Computed values

Crystal	Symmetry	Functional	Harmonic average of the effective mass of holes over crystal directions [m_e]
Pb3ZnSe3Te	R3m	r²SCAN+rVV10	0.252